According to HSE06 ΔSCF on r2SCAN+rVV10 geometries, a surface Al atom (bonded to 3 O, and to N of the adsorbate; 0.3 Å above the adsorbate-free surface's top heavy atom; one of 2 alike) beside reacted ZrCp(NMe2)3 (split into C6H18N3Zr (on Al and O) and C5H5 (on Al)) on bare α-Al2O3 (0001) substrate (coverage 0.73 per nm²) (remark: its lab check passed, but had no case like this; other products may be lower) has a ΔE_B(Al 2p3/2) relative to the substrate line of -0.45 eV.

At the PBEsol ΔSCF on r2SCAN+rVV10 geometries level, an Al atom (in C2H7AlN; bonded to N and C, and to 2 N of the surface) of the adsorbed product of the step N-AlEt2* + NH3 → N-AlEt(NH2)* + C2H6 (earlier: AlEt3 monomer binds at N-H and loses Et as C2H6) on AlN(10-10) with one NH2 on each surface Al atom and one H on each surface N atom (coverage 1.08 per nm²) (remark: not checked against measurements; the product may have lower forms) shows a shift in Al 2p3/2 binding energy from that of Al bonded to 3 C in triethylaluminium vapour of -1.81 eV.